Compound & Symmetry & Method & Result \\
\hline
Sn4SbTe2S & P2/m & r2SCAN+rVV10 & states at Fermi level with spin-orbit coupling 0.38 per eV per atom \\
Th6Mg23 & Fm-3m & DFT (r2SCAN) & states at Fermi level with spin-orbit coupling 0.72 per eV per atom \\
VSnSb & Fddd & DFT (r2SCAN) & states at Fermi level with spin-orbit coupling 0.43 per eV per atom \\
V2IrAl & F-43m & DFT (r2SCAN) & states at Fermi level with spin-orbit coupling 0.56 per eV per atom; cohesive energy with spin-orbit coupling 5.45 eV/atom \\
MnTa4C2S4 & P2/m & DFT (r2SCAN) & states at Fermi level with spin-orbit coupling 0.26 per eV per atom; cohesive energy with spin-orbit coupling 6.49 eV/atom \\
La4Sb2O & I4/mmm & r2SCAN+rVV10 & states at Fermi level with spin-orbit coupling 0.74 per eV per atom \\
BaAu4In3 & P4/mmm & DFT (r2SCAN) & states at Fermi level with spin-orbit coupling 0.37 per eV per atom \\
PuCuIn5 & P4/mmm & DFT (r2SCAN) & states at Fermi level with spin-orbit coupling 0.68 per eV per atom \\
Mg2IrPd & P4/mmm & DFT (r2SCAN) & states at Fermi level with spin-orbit coupling 0.36 per eV per atom \\
Sc2PtB6 & Pbam & DFT (r2SCAN) & states at Fermi level with spin-orbit coupling 0.26 per eV per atom; cohesive energy with spin-orbit coupling 6.26 eV/atom \\
W3B2 & P4/mbm & DFT (r2SCAN) & states at Fermi level with spin-orbit coupling 0.41 per eV per atom; cohesive energy with spin-orbit coupling 7.30 eV/atom \\
Y2Ir4InSi3 & P-4m2 & DFT (r2SCAN) & states at Fermi level with spin-orbit coupling 0.50 per eV per atom \\
PdAgSn & P4/nmm & DFT (r2SCAN) & states at Fermi level with spin-orbit coupling 0.35 per eV per atom \\
Hf2TiAlN & P4/mmm & DFT (r2SCAN) & states at Fermi level with spin-orbit coupling 0.32 per eV per atom; cohesive energy with spin-orbit coupling 5.97 eV/atom \\
WPt2Zn & P4/mmm & DFT (r2SCAN) & states at Fermi level with spin-orbit coupling 0.46 per eV per atom; cohesive energy with spin-orbit coupling 5.23 eV/atom \\
Ta3Ru4 & Pnma & DFT (r2SCAN) & states at Fermi level with spin-orbit coupling 0.52 per eV per atom; cohesive energy with spin-orbit coupling 7.12 eV/atom \\
RuPtAl2 & P4/mmm & DFT (r2SCAN) & states at Fermi level with spin-orbit coupling 0.14 per eV per atom; cohesive energy with spin-orbit coupling 5.60 eV/atom \\
Zr12Co5Bi & Immm & DFT (r2SCAN) & states at Fermi level with spin-orbit coupling 0.74 per eV per atom \\
Ir2ZrAl & I4/mmm & DFT (r2SCAN) & states at Fermi level with spin-orbit coupling 0.22 per eV per atom; cohesive energy with spin-orbit coupling 6.47 eV/atom \\
HfTaFe2 & P4/mmm & DFT (r2SCAN) & states at Fermi level with spin-orbit coupling 0.59 per eV per atom; cohesive energy with spin-orbit coupling 5.78 eV/atom \\
Rh2Pt8Sb & C2/m & DFT (r2SCAN) & states at Fermi level with spin-orbit coupling 1.12 per eV per atom \\
SrIrAl6 & P4/mmm & DFT (r2SCAN) & states at Fermi level with spin-orbit coupling 0.33 per eV per atom \\
Ta3Mo & P4/nmm & DFT (r2SCAN) & states at Fermi level with spin-orbit coupling 1.08 per eV per atom \\
RhPt2Cu & P4/mmm & DFT (r2SCAN) & states at Fermi level with spin-orbit coupling 0.79 per eV per atom; cohesive energy with spin-orbit coupling 4.95 eV/atom \\
BaPdSb3 & Cmcm & r2SCAN+rVV10 & states at Fermi level with spin-orbit coupling 0.40 per eV per atom \\
Hf3Zn3Al & Imm2 & DFT (r2SCAN) & states at Fermi level with spin-orbit coupling 0.57 per eV per atom; cohesive energy with spin-orbit coupling 4.03 eV/atom \\
La2Ir3Al & R-3m & DFT (r2SCAN) & states at Fermi level with spin-orbit coupling 0.34 per eV per atom; cohesive energy with spin-orbit coupling 5.92 eV/atom \\
Ba11Cd8Bi14 & C2/m & r2SCAN+rVV10 & states at Fermi level with spin-orbit coupling 0.08 per eV per atom \\
Ni3Pt3Ga2 & Pmmm & DFT (r2SCAN) & states at Fermi level with spin-orbit coupling 0.47 per eV per atom \\
CrMn3Ir12 & P4/mmm & DFT (r2SCAN) & states at Fermi level with spin-orbit coupling 0.81 per eV per atom; cohesive energy with spin-orbit coupling 5.86 eV/atom \\
Rb5Cd2Tl11 & Amm2 & DFT (r2SCAN) & states at Fermi level with spin-orbit coupling 0.23 per eV per atom \\
YMg2CuAu4 & R-3m & DFT (r2SCAN) & states at Fermi level with spin-orbit coupling 0.36 per eV per atom \\